{"formula": "Ba3V2Se8 (barium vanadium selenide)", "sg": "R-3m", "xc": "r2SCAN+rVV10", "field gradient Vzz (V) [×10²¹ V/m²]": -1.93, "field gradient's asymmetry (V)": 0.00, "quadrupole coupling size (V) [MHz]": 2.42, "highest NQR line (V) [MHz]": 0.519}
{"formula": "La4ZrZn5", "sg": "P4/mmm", "xc": "r2SCAN", "field gradient Vzz (Zr) [×10²¹ V/m²]": 7.08, "field gradient's asymmetry (Zr)": 0.00, "quadrupole coupling size (Zr) [MHz]": 30.1, "highest NQR line (Zr) [MHz]": 9.04}
{"formula": "MnCN2", "sg": "R-3m", "xc": "r2SCAN", "field gradient Vzz (N) [×10²¹ V/m²]": 1.54, "field gradient's asymmetry (N)": 0.00, "quadrupole coupling size (N) [MHz]": 0.761, "highest NQR line (N) [MHz]": 0.571}
{"formula": "akimotoite (MgSiO3)", "sg": "R-3", "xc": "r2SCAN", "field gradient Vzz (O) [×10²¹ V/m²]": -5.97, "field gradient's asymmetry (O)": 0.74, "quadrupole coupling size (O) [MHz]": 3.69, "highest NQR line (O) [MHz]": 1.02}
{"formula": "BAsO3", "sg": "P21/c", "xc": "r2SCAN+rVV10", "field gradient Vzz (B) [×10²¹ V/m²]": 2.57, "field gradient's asymmetry (B)": 0.09, "quadrupole coupling size (B) [MHz]": 2.52, "highest NQR line (B) [MHz]": 1.26, "field gradient Vzz (As) [×10²¹ V/m²]": -28.1, "field gradient's asymmetry (As)": 0.10}
{"formula": "Pd2CuAl3", "sg": "P4/mmm", "xc": "r2SCAN", "field gradient Vzz (Pd) [×10²¹ V/m²]": 1.00, "field gradient's asymmetry (Pd)": 0.00, "quadrupole coupling size (Pd) [MHz]": 15.9, "highest NQR line (Pd) [MHz]": 4.78, "field gradient Vzz (Cu) [×10²¹ V/m²]": -1.60, "field gradient's asymmetry (Cu)": 0.00}
{"formula": "NbMo3Mn8 intermetallic", "sg": "P3m1", "xc": "r2SCAN", "field gradient Vzz (Nb) [×10²¹ V/m²]": 4.09, "field gradient's asymmetry (Nb)": 0.75, "quadrupole coupling size (Nb) [MHz]": 31.7, "highest NQR line (Nb) [MHz]": 5.03}
{"formula": "La3CoGa3Si2 (lanthanum cobalt gallium silicide)", "sg": "P-62m", "xc": "r2SCAN", "field gradient Vzz (La) [×10²¹ V/m²]": 6.15, "field gradient's asymmetry (La)": 0.86, "quadrupole coupling size (La) [MHz]": 30.7, "highest NQR line (La) [MHz]": 6.04, "field gradient Vzz (Co) [×10²¹ V/m²]": 6.32, "field gradient's asymmetry (Co)": 0.00}
{"formula": "Cs2NaCuCl6 (cesium sodium copper chloride)", "sg": "Fm-3m", "xc": "r2SCAN+rVV10", "field gradient Vzz (Cs) [×10²¹ V/m²]": -0.013, "field gradient's asymmetry (Cs)": 0.00, "quadrupole coupling size (Cs) [MHz]": 0.0011, "highest NQR line (Cs) [MHz]": 0.0002, "field gradient Vzz (Na) [×10²¹ V/m²]": 0.00, "field gradient Vzz (Cu) [×10²¹ V/m²]": 0.02}
{"formula": "Cs3K2TlF6 (cesium potassium thallium fluoride)", "sg": "C2/m", "xc": "r2SCAN", "field gradient Vzz (K) [×10²¹ V/m²]": 1.45, "field gradient's asymmetry (K)": 0.03, "quadrupole coupling size (K) [MHz]": 2.11, "highest NQR line (K) [MHz]": 1.06, "field gradient Vzz (Tl) [×10²¹ V/m²]": 5.30, "field gradient's asymmetry (Tl)": 0.18}
{"formula": "Fe2Ni5Al intermetallic", "sg": "I4/mmm", "xc": "r2SCAN", "field gradient Vzz (Fe) [×10²¹ V/m²]": 2.90, "field gradient's asymmetry (Fe)": 0.00, "field gradient Vzz (Al) [×10²¹ V/m²]": 0.11, "field gradient's asymmetry (Al)": 0.00, "quadrupole coupling size (Al) [MHz]": 0.401, "highest NQR line (Al) [MHz]": 0.120}
{"formula": "Ta2Nb5Ir intermetallic", "sg": "I4/mmm", "xc": "r2SCAN", "field gradient Vzz (Ta) [×10²¹ V/m²]": 13.2, "field gradient's asymmetry (Ta)": 0.00, "quadrupole coupling size (Ta) [MHz]": 1015, "highest NQR line (Ta) [MHz]": 217}
{"formula": "Zn2BrCl3", "sg": "Pmm2", "xc": "r2SCAN+rVV10", "field gradient Vzz (Br) [×10²¹ V/m²]": -28.2, "field gradient's asymmetry (Br)": 0.39, "quadrupole coupling size (Br) [MHz]": 210, "highest NQR line (Br) [MHz]": 108}
{"formula": "Sn2VF8 (tin vanadium fluoride)", "sg": "C2/m", "xc": "r2SCAN+U+rVV10", "field gradient Vzz (Sn) [×10²¹ V/m²]": -14.9, "field gradient's asymmetry (Sn)": 0.39, "field gradient Vzz (V) [×10²¹ V/m²]": 3.76, "field gradient's asymmetry (V)": 0.06, "quadrupole coupling size (V) [MHz]": 4.73, "highest NQR line (V) [MHz]": 1.01}
{"formula": "Au8Zn3Al2 intermetallic", "sg": "Cmmm", "xc": "r2SCAN", "field gradient Vzz (Al) [×10²¹ V/m²]": 1.31, "field gradient's asymmetry (Al)": 0.32, "quadrupole coupling size (Al) [MHz]": 4.63, "highest NQR line (Al) [MHz]": 1.36}
{"formula": "InGa5 intermetallic", "sg": "Cmmm", "xc": "r2SCAN", "field gradient Vzz (In) [×10²¹ V/m²]": 1.58, "field gradient's asymmetry (In)": 0.91, "quadrupole coupling size (In) [MHz]": 29.5, "highest NQR line (In) [MHz]": 4.57}
{"formula": "Sr3CoTa2O9 (strontium cobalt tantalum oxide)", "sg": "P-3m1", "xc": "r2SCAN+U", "field gradient Vzz (Co) [×10²¹ V/m²]": 11.1, "field gradient's asymmetry (Co)": 0.00, "quadrupole coupling size (Co) [MHz]": 113, "highest NQR line (Co) [MHz]": 24.1, "field gradient Vzz (Ta) [×10²¹ V/m²]": 2.53, "field gradient's asymmetry (Ta)": 0.01}
{"formula": "Ag9GaSe6", "sg": "P213", "xc": "r2SCAN", "field gradient Vzz (Ga) [×10²¹ V/m²]": -1.72, "field gradient's asymmetry (Ga)": 0.00, "quadrupole coupling size (Ga) [MHz]": 7.11, "highest NQR line (Ga) [MHz]": 3.55}
{"formula": "AgScW2O8 (silver scandium tungsten oxide)", "sg": "C2/c", "xc": "r2SCAN", "field gradient Vzz (W) [×10²¹ V/m²]": 26.3, "field gradient's asymmetry (W)": 0.26}
{"formula": "Mg2Ag3Ga intermetallic", "sg": "Cmmm", "xc": "r2SCAN", "field gradient Vzz (Mg) [×10²¹ V/m²]": -0.28, "field gradient's asymmetry (Mg)": 0.32, "quadrupole coupling size (Mg) [MHz]": 1.36, "highest NQR line (Mg) [MHz]": 0.401, "field gradient Vzz (Ga) [×10²¹ V/m²]": 4.02, "field gradient's asymmetry (Ga)": 0.14}
{"formula": "HfSn(PO4)2", "sg": "C2/m", "xc": "r2SCAN", "field gradient Vzz (Hf) [×10²¹ V/m²]": -18.8, "field gradient's asymmetry (Hf)": 0.25, "quadrupole coupling size (Hf) [MHz]": 1533, "highest NQR line (Hf) [MHz]": 327, "field gradient Vzz (Sn) [×10²¹ V/m²]": -9.80, "field gradient's asymmetry (Sn)": 0.51}
{"formula": "Y2NiZn intermetallic", "sg": "Amm2", "xc": "r2SCAN", "field gradient Vzz (Ni) [×10²¹ V/m²]": -3.78, "field gradient's asymmetry (Ni)": 0.54, "quadrupole coupling size (Ni) [MHz]": 14.8, "highest NQR line (Ni) [MHz]": 7.76, "field gradient Vzz (Zn) [×10²¹ V/m²]": 4.89, "field gradient's asymmetry (Zn)": 0.94}
{"formula": "LaIrPtGe2 (lanthanum iridium platinum germanide)", "sg": "P4/nmm", "xc": "r2SCAN", "field gradient Vzz (La) [×10²¹ V/m²]": 3.42, "field gradient's asymmetry (La)": 0.00, "quadrupole coupling size (La) [MHz]": 17.0, "highest NQR line (La) [MHz]": 3.65}
{"formula": "sillenite Bi12SiO20", "xc": "r2SCAN", "field gradient Vzz (Bi) [×10²¹ V/m²]": -55.0, "field gradient's asymmetry (Bi)": 0.43, "quadrupole coupling size (Bi) [MHz]": 561, "highest NQR line (Bi) [MHz]": 92.2, "field gradient Vzz (Si) [×10²¹ V/m²]": 0.00}
{"formula": "V2Fe2Co2GaAl", "sg": "P-4m2", "xc": "r2SCAN", "field gradient Vzz (Ga) [×10²¹ V/m²]": -0.34, "field gradient's asymmetry (Ga)": 0.58, "quadrupole coupling size (Ga) [MHz]": 1.39, "highest NQR line (Ga) [MHz]": 0.733, "field gradient Vzz (Al) [×10²¹ V/m²]": 0.04, "field gradient's asymmetry (Al)": 0.22}
{"formula": "La4GeTe3", "sg": "I4/mmm", "xc": "r2SCAN+rVV10", "field gradient Vzz (Ge) [×10²¹ V/m²]": -4.31, "field gradient's asymmetry (Ge)": 0.00, "quadrupole coupling size (Ge) [MHz]": 20.4, "highest NQR line (Ge) [MHz]": 3.41}
{"formula": "Y3Cu4P4O2", "sg": "I4/mmm", "xc": "r2SCAN", "field gradient Vzz (Cu) [×10²¹ V/m²]": -4.72, "field gradient's asymmetry (Cu)": 0.65, "quadrupole coupling size (Cu) [MHz]": 25.1, "highest NQR line (Cu) [MHz]": 13.4, "field gradient Vzz (O) [×10²¹ V/m²]": 1.22, "field gradient's asymmetry (O)": 0.00}
{"formula": "RaNi4O8", "sg": "R-3m", "xc": "r2SCAN+U", "field gradient Vzz (Ra) [×10²¹ V/m²]": -86.4, "field gradient's asymmetry (Ra)": 0.00}
{"formula": "TlInPuCl6 (thallium indium plutonium chloride)", "sg": "Pc", "xc": "r2SCAN+U", "field gradient Vzz (Tl) [×10²¹ V/m²]": 4.30, "field gradient's asymmetry (Tl)": 0.37, "field gradient Vzz (In) [×10²¹ V/m²]": -1.29, "field gradient's asymmetry (In)": 0.79, "quadrupole coupling size (In) [MHz]": 24.2, "highest NQR line (In) [MHz]": 3.81}
{"formula": "K2PbPuSe4 (potassium lead plutonium selenide)", "sg": "P2/m", "xc": "r2SCAN+rVV10", "field gradient Vzz (Pb) [×10²¹ V/m²]": 2.25, "field gradient's asymmetry (Pb)": 0.30}
{"formula": "MnV2Br6 (manganese vanadium bromide)", "sg": "C2/m", "xc": "r2SCAN+U+rVV10", "field gradient Vzz (Mn) [×10²¹ V/m²]": 0.31, "field gradient's asymmetry (Mn)": 0.00, "quadrupole coupling size (Mn) [MHz]": 2.46, "highest NQR line (Mn) [MHz]": 0.737, "field gradient Vzz (V) [×10²¹ V/m²]": 0.28, "field gradient's asymmetry (V)": 0.26}
{"formula": "RbZnInCl6 (rubidium zinc indium chloride)", "sg": "P-31c", "xc": "r2SCAN+rVV10", "field gradient Vzz (Cl) [×10²¹ V/m²]": -10.2, "field gradient's asymmetry (Cl)": 0.73, "quadrupole coupling size (Cl) [MHz]": 20.1, "highest NQR line (Cl) [MHz]": 10.9}